| formula | symmetry | case | method | result |
|---|---|---|---|---|
| Ni3PtPd3Al | C2/c | - | PBEsol | net moment 0.21 μB/atom |
| BiIrTe | Pmn21, #31 | - | vdW-DF2 | elastic Debye temperature 218.5 K |
| Zn3Cr4Hf | P4/mmm, #123 | lattice parameters set to HfCr4Al3 values | PBEsol+DMFT | calculated band gap 0.00 eV |
| AgCdAlTe3 | Cm | - | PBEsol | mean electron mass 0.08 m_e |
| Sn3SeS3Te2 | P3m1 | - | HSEsol | density of states within about 0.2 eV of the Fermi level 0.151 states/eV per atom |
| CrNiCo4Al2 | R-3m | - | r2SCAN | transverse speed of sound in a polycrystal 3.664 km/s; elastic Debye temperature 543.2 K |
| SnAuCu | I4/mmm, #139 | - | MACE-MPA-0 (machine-learned potential) | volume 18.9 Å³/atom |
| β-Ge3N4 | - | under biaxial strain of +3% in the (11-20) plane, other dimensions fixed | PBEsol | mean electron mass 0.21 m_e |